Li2UPd5 (space group I4/mmm) by r²SCAN => density of states at the Fermi level 0.38 per eV per atom
Ti₄N (titanium nitride) (space group Cmmm, #65) by r²SCAN => density of states at the Fermi level 0.51 per eV per atom
EuHg5 (space group Cmmm) by r²SCAN => density of states at the Fermi level 0.49 per eV per atom
Pd-Pt-Bi compound Pd₁₄PtBi (space group Amm2, #38) by r²SCAN => density of states at the Fermi level 1.34 per eV per atom
CaY₁₅O₂₄ (calcium yttrium oxide) (space group C2, #5) by r²SCAN => density of states at the Fermi level 0.35 per eV per atom
LaFe12B6 (space group R-3m) by r²SCAN => density of states at the Fermi level 0.61 per eV per atom
Mn-Fe-Ni compound MnFeNi₆ (space group P4/mmm, #123) by r²SCAN => density of states at the Fermi level 0.43 per eV per atom
Hf-In compound Hf₃In₄ (space group P4/mbm, #127) by r²SCAN => density of states at the Fermi level 0.70 per eV per atom